Compound, Symmetry, Case, Theory, Remark, Result
YAg7Al5, C2, "Ga substituting for Al (next to 6 Ag and 4 Al), 1 in 10", PBEsol, -, substitution energy E_sub 0.06 eV
SrS₂O₆ (strontium dithionate), "R3, rhombohedral", "two-dimensional crystal, thickness 1 layer", SevenNet-0+D3(BJ) (machine-learned potential), -, E_f -1.83 eV atom⁻¹
Ti4P3, I-43d, "S substituting for P, 1 in 12", PET-OMat-S (machine-learned potential), -, substitution energy E_sub 0.04 eV
Ti₄MoCu₃, "P4/mmm, tetragonal", "substitutional manganese impurity at the molybdenum site, 1 out of 4", r2SCAN, doubtful, electronic DOS in a window of about ±0.4 eV centered on the Fermi energy 0.829 states/eV per atom; spin polarization ratio near the Fermi energy 8.55 %; total spin magnetic moment of the cell 8.918 μB; largest local magnetic moment (spin contribution) 1.187 μB